Computed values

r2SCAN+rVV10 gives the barium plutonium chloride BaPu₂Cl₈ in P1̄ a calculated band gap of 0.8 eV.
r²SCAN gives Na2SeO4 in Fddd a mean electron effective mass of 0.54 m_e.
r²SCAN gives the tin vanadium fluoride SnVF₂ in C2/m a mean spins with what they induce (V) of 2.96 μB.
r2SCAN+rVV10 gives the lanthanum silver bismuth antimonide LaAgBiSb in P4/nmm a bulk modulus of 65 GPa.